beta-beryllium hydroxide / r2SCAN+rVV10 / mass density: 2.00 g/cm³ / energy relative to competing phases: -8 meV per atom / cohesion energy: 4.71 eV/atom; vs experiment: density 2.01 g/cm³, cohesive energy 517.98 kcal/mol (single crystal, atomization enthalpy at 298.15 K)
triclinic ordered AuI1.5Cl0.5 (P-1) / HSE06, with r2SCAN's spin-orbit correction / calculated band gap E_g in the photovoltaic cell: 0.75 eV
LaIrSn (P-62m) / DFT (r2SCAN) / net magnetic moment μ: 0.00 μ_B/atom
Mn2Pd7Sn3 (I4/mmm), (116) surface / DFT (r2SCAN) / γ_surf: 1.11 J/m^2
HfMoO4 (P2/c) / r2SCAN0 / calculated electronic band gap: 2.98 eV
orthorhombic YIrAl (Pnma) / DFT (PBEsol) / K_0: 131 GPa
rhombohedral NaCaCl3 (R-3) / DFT (r2SCAN) / shear modulus μ: 10 GPa / modulus of elasticity in tension: 28 GPa
CsLiZnTe2 (I-4m2) / r2SCAN+rVV10 / net magnetic moment μ: 0.00 μ_B/atom
orthorhombic LuCoAl (Amm2) / DFT (r2SCAN) / mass density: 8.64 g/cm³ / energy relative to competing phases: 32 meV per atom / cohesion energy: 4.61 eV/atom / total DOS at the Fermi energy: 0.55 per eV per atom
triclinic yttrium thiophosphate (P-1) / hybrid DFT (HSE06) / calculated electronic band gap: 3.05 eV
hexagonal Th2TcAl3 (P63/mmc) / DFT (r2SCAN) / tensile strain at maximum stress: 18 % / ideal strength under tension parallel to c: 15.22 GPa
Ti3RhC2 (P63/mmc), (10-10) surface / DFT-LDA / γ_surf: 2.45 J/m^2
orthorhombic ordered TiGe0.25Si1.75 (211) surface (I212121) / DFT (r2SCAN) / γ_surf: 1.86 J/m^2
layered perovskite calcium pyroniobate (P21) / G0W0 with spin-orbit coupling / calculated electronic band gap: 5.10 eV; vs experiment: Ca2Nb2O7 (phase not stated): band gap 4.3 eV (powder)
Nd3Pt8Ga3 (C2/m), (001) surface / DFT (r2SCAN) / γ_surf: 1.25 J/m^2
tetragonal NaAg4F5 (I4/m) / r2SCAN+rVV10 / volume: 13.4 Å³/atom